Within transition-state theory on RPBE//r2SCAN+rVV10, the etch step (*Si)2GeF2 + HF(g) → (*Si)GeF3 + *SiH (HF breaking the Ge-Si back bond; once the site has reacted with 1 F2) on Si0.5Ge0.5(100)-(2×1), with one F on each dimer atom (at a site where one Ge atom starts bonded to F at 1.72, F at 1.77, Si at 2.39, Si at 2.40 Å, 1.22 nm² cell) (remark: r2SCAN+rVV10 missed its lab check on barriers; one random arrangement of the alloy) is found to have a log10(rate/s⁻¹) per free site, from the gas at 1 Torr and 25 °C of -25.6, a log10(rate/s⁻¹) per free site, from the gas at 1 Torr and 250 °C of -13.4 and a log10(rate/s⁻¹) per free site, from the gas at 1 Torr and 600 °C of -6.8.

The reaction Ga(CH3)3(g) + H* → Ga(CH3)2* + CH4(g) (exchange with a surface group; the two bonds swap partners) at a surface Si atom on hydrogen-passivated silicon (110) surface (periodic cell with a 1.25 nm² cross section) was studied in transition-state theory on rev-vdW-DF2//r2SCAN+rVV10 (remark: not checked against measurements), where its log10(r/s⁻¹) per free site from the gas at 1 Torr and 400 °C equals -6.3, its log10(r/s⁻¹) per free site from the gas at 1 Torr and 600 °C equals -4.8, its log10(r/s⁻¹) per free site from the gas at 1 Torr and 800 °C equals -3.7, its log10(r/s⁻¹) per free site from the gas at 1 Torr and 1000 °C equals -3.0, its log10 of the rate constant (s⁻¹) for reaction from the adsorbed state at 400 °C equals 2.9 and its log10 of the rate constant (s⁻¹) for reaction from the adsorbed state at 600 °C equals 4.9.

Within transition-state theory on r2SCAN+rVV10, the reaction O-H* + SiMe3Cl → O-SiMe2Cl* + CH4 (first ligand exchange) on amorphous SiO2 with 4.1 OH/nm² (1.45 nm² slab cell) (remark: this method missed its lab check on barriers; one patch of a glass that a learned potential made) is found to have a log10(rate/s⁻¹) per free site from the gas at 1 Torr, 100 °C of -15.2, a log10(rate/s⁻¹) per free site from the gas at 1 Torr, 200 °C of -12.0, a log10(rate/s⁻¹) per free site from the gas at 1 Torr, 300 °C of -9.8, a log10(rate/s⁻¹) per free site from the gas at 1 Torr, 400 °C of -8.3, a log10 of the rate constant in s⁻¹ from the adsorbed state at 100 °C of -14.3 and a log10 of the rate constant in s⁻¹ from the adsorbed state at 200 °C of -8.8.

The reaction O-H* + HfCl4 → O-HfCl3* + HCl (first ligand exchange) on β-Si3N4(0001) terminated with 6.0 OH and 6.0 NH groups per nm² (1.50 nm² slab cell) was studied in transition-state theory on rev-vdW-DF2//r2SCAN+rVV10 (remark: r2SCAN+rVV10 missed its lab check on barriers; a lower path may exist; the products lie above the transition state), where its log10(rate/s⁻¹) per free site from the gas at 1 Torr, 100 °C equals -4.6, its log10(rate/s⁻¹) per free site from the gas at 1 Torr, 200 °C equals -3.7, its log10(rate/s⁻¹) per free site from the gas at 1 Torr, 300 °C equals -3.0, its log10(rate/s⁻¹) per free site from the gas at 1 Torr, 400 °C equals -2.5, its log10 of the rate constant in s⁻¹ from the adsorbed state at 100 °C equals -2.8 and its log10 of the rate constant in s⁻¹ from the adsorbed state at 200 °C equals 0.4.

The reaction C2H2(g) → C2H2* (addition to dangling bonds; one C atom bonds to the bare site) at a bare C atom at a step's edge on 4H-polytype SiC, (0001) surface with bilayer steps, remaining dangling bonds terminated by H (H* on an C next to the site, 2.62 nm² cell) was studied in transition-state theory on RPBE//r2SCAN+rVV10 (remark: r2SCAN+rVV10 missed its lab check on barriers), where its log10(rate/s⁻¹) per free site from the gas at 1 Torr, 1100 °C equals 1.0, its log10(rate/s⁻¹) per free site from the gas at 1 Torr, 1350 °C equals 1.5 and its log10(rate/s⁻¹) per free site from the gas at 1 Torr, 1600 °C equals 1.8.